Simulation summary

Task: estimate the PBEsol result for monoclinic RbSbF4 [C2, No. 5].
Answer: bulk modulus 18 GPa